tetragonal RbAuF4 in I4/mcm by DFT-HSE06 => calculated band gap 4.86 eV
MnSiN2 in P41212 by DFT-r2SCAN => largest altermagnetic splitting 0.37 eV, mean altermagnetic splitting 0.075 eV, lead of the best altermagnetic order over the best other 35.0 meV per magnetic atom
orthorhombic CsNa2H2F in Immm by DFT-HSE06 => energy of formation -1.05 eV/atom
tetragonal Fe2PdP in I-42m by DFT-r2SCAN => energy of formation -0.24 eV/atom
orthorhombic UO2(O2)·2H2O in Pnma by r2SCAN+rVV10 => density 4.72 g/cm³, energy above competing phases 44 meV/atom, cohesive energy 4.68 eV/atom; vs experimental value: density 4.66 g/cm³ (orthorhombic)
hexagonal NaAgF2 in P6_3/mmc by r2SCAN+U => calculated band gap 2.45 eV
rhombohedral CaMnN2 in R-3m by DFT-r2SCAN => volume 10.8 Å³/atom
K3OsN3 in Cmcm by r2SCAN+rVV10 => energy of formation -0.30 eV/atom